First-principles data

At the PBEsol + Boltzmann transport with a constant relaxation time level, ThCr2Si2-type BaRu2As2 (r2SCAN-relaxed structure) (remark: the same calculation in r2SCAN missed its lab check on Hall coefficients for a constant mean free path) shows an ordinary weak-field Hall coefficient at 295 K (negative if electron-like) (field along a) of 5.71 ×10⁻¹⁰ m³/C, an ordinary weak-field Hall coefficient at 295 K (negative if electron-like) (field along c) of -9.21 ×10⁻¹⁰ m³/C and an ordinary weak-field Hall coefficient at 295 K (negative if electron-like) (averaged over directions) of 0.735 ×10⁻¹⁰ m³/C.